{"compound": "the gas-phase dissociative electron attachment e⁻ + GeMe4 → GeMe3 + CH3⁻", "method": "ωB97M-V//ωB97X-D3(BJ)", "remark": "not checked against measurements", "0 K thermochemical threshold energy [eV]": 3.39}
{"compound": "dissociative attachment process e + HfClBr3 → Cl + HfBr3⁻ in the gas phase", "method": "B2GP-PLYP-D3(BJ)//ωB97X-D3(BJ)", "remark": "not checked against measurements", "0 K thermochemical threshold energy [eV]": 3.90}
{"compound": "the gas-phase dissociative electron attachment e⁻ + IrOBr4 → IrBr4⁻ + O", "method": "ωB97M-V//ωB97X-D3(BJ)", "remark": "not checked against measurements; unsure, as CCSD(T) disagrees", "0 K thermochemical threshold energy [eV]": -1.70}
{"compound": "gas-phase ion-pair formation e⁻ + SiEtF3 → SiEtF2⁺ + F⁻ + e⁻", "method": "PBE0-D3(BJ)//ωB97X-D3(BJ)", "remark": "not checked against measurements", "0 K thermochemical threshold energy [eV]": 11.11}
{"compound": "the gas-phase dissociative ionization e⁻ + TiCl2I → TiClI + Cl⁺ + 2 e⁻", "method": "ωB97M-V//ωB97X-D3(BJ)", "remark": "not checked against measurements", "0 K thermochemical threshold energy [eV]": 17.28}
{"compound": "gas-phase dissociative electron attachment e⁻ + AlMe2(NSi2H6) → AlMe(NSi2H6) + CH3⁻", "method": "PBE0-D3(BJ)//ωB97X-D3(BJ)", "remark": "not checked against measurements", "0 K thermochemical threshold energy [eV]": 3.50}
{"compound": "the gas-phase dissociative ionization e⁻ + InH3(AsH3) → InH2(AsH3)⁺ + H + 2 e⁻", "method": "PBE0-D3(BJ)//ωB97X-D3(BJ)", "remark": "not checked against measurements", "0 K thermochemical threshold energy [eV]": 8.85}
{"compound": "the gas-phase dissociative electron attachment e⁻ + ScBr2(NH2) → ScBr(NH2)⁻ + Br", "method": "ωB97M-V//ωB97X-D3(BJ)", "remark": "not checked against measurements", "0 K thermochemical threshold energy [eV]": 3.53}